Compound, System, Theory, Remark, Result
"Si(100)-(2×1), with one H on each dimer atom", "band of the N-C stretch of CH2 bonded to C and N (mixed with the C-C stretch of CH3 bonded to C; the lower in wavenumber of 2 such; one mode per cell) at the reacting site after the step Si-H* + Hf(NEtMe)4 → Si-Hf(NEtMe)3* + HNEtMe, 1.2 nm² cell", r2SCAN+rVV10, the product may have lower forms, mean length of the stretching bonds 1.456 Å; Cartesian force constant between the bond's two atoms (along the bond) 18.4 eV/Å²; share of the named motion in the band 37 %
alpha-quartz SiO2(0001) carrying 9.7 geminal silanols per square nanometre, "band of the O-H stretch of hydrogen-bonded OH bonded to Si (the higher in wavenumber of 2 such; 2 modes per cell) at the reacting site before the step O-H* + HfCl4 → O-HfCl3* + HCl, cell area 1.4 nm²", DFT-PBEsol, -, mean length of the stretching bonds 0.991 Å
"a-InGaZnO4, bare surface", "band of the symmetric C-H stretch of CH3 bonded to Al (one mode per cell) at the reacting site after the step AlMe2* → AlMe* + Me* (earlier: AlMe3 monomer dissociates at its bond to Me), cell area 1.2 nm²", rev-vdW-DF2, "one small patch, and a learned potential made the glass; the product may have lower forms", mean length of the stretching bonds 1.103 Å
β-Si3N4(0001) functionalized with NH2 at 6.0/nm² and NH at 6.0/nm², "band of the N-H stretch of hydrogen-bonded NH bonded to two Si (one mode per cell) at the reacting site after the step N-H* + Si(nPr)(OMe)3 → N-Si(nPr)(OMe)2* + MeOH, cell area 1.5 nm²", r2SCAN+rVV10, the product may have lower forms, mean length of the stretching bonds 1.028 Å; Cartesian force constant between the bond's two atoms (along the bond) 35.4 eV/Å²; hydrogen-bond length from H to N 1.97 Å
OH-terminated amorphous Al2O3 (7.2 OH nm⁻²), "band of the O-H stretch of OH bonded to two Al (the higher in wavenumber of 2 such; one mode per cell), cell area 1.1 nm²", DFT-PBEsol, "one small patch, and a learned potential made the glass", mean length of the stretching bonds 0.967 Å